DFT results

r2SCAN+U gives K15 Na1 Ni8 O16 (space group P4/mmm) an E_form of -1.28 eV atom⁻¹.

r2SCAN+rVV10 gives Cd2 Mg2 Se1 Te3 (space group C2) an E_form of -0.84 eV atom⁻¹.

r2SCAN+rVV10 gives Br1 Cu3 K2 Se2 (space group R3̄m) an E_form of -0.83 eV atom⁻¹.

r2SCAN+rVV10 predicts that Mg2 S4 Sn1 (space group Cmmm) has an E_form of -1.20 eV atom⁻¹.